{"formula": "ordered Ge₀.₅Si₀.₅O₂", "sg": "Immm", "xc": "rigid-ion Morse (force field)", "volume per atom [A^3/atom]": 8.9}
{"formula": "ordered W₀.₇₅Mo₀.₂₅Ge₀.₇₅Si₁.₂₅", "sg": "Cm", "case": "+1.6% uniaxial strain parallel to [001]", "xc": "DFT (PBE)", "volume per atom [A^3/atom]": 14.5}
{"formula": "Nb2Co2CuAg", "sg": "Pmma", "xc": "PET-OMat-S (machine-learned potential)", "volume per atom [A^3/atom]": 14.4}
{"formula": "LuYNi₄Si₄", "sg": "C2/m", "case": "(001) biaxial strain, ε = -1.5%", "xc": "DFT (PBEsol)", "volume per atom [A^3/atom]": 14.1}
{"formula": "SrSn₂O₃", "sg": "P4/nmm", "xc": "rev-vdW-DF2", "volume per atom [A^3/atom]": 21.4}
{"formula": "ordered Hg₀.₂₅Zn₀.₇₅S₀.₇₅Te₀.₂₅", "sg": "Cm", "xc": "DFT (PBEsol)", "volume per atom [A^3/atom]": 22.6}
{"formula": "ordered AlAs₀.₅Sb₀.₅", "sg": "P4̄m2", "xc": "MACE-MPA-0 (machine-learned potential)", "volume per atom [A^3/atom]": 26.4}
{"formula": "Ga₃P₂Sb", "sg": "P3m1", "xc": "PET-OMAD-S (machine-learned potential)", "volume per atom [A^3/atom]": 22.7}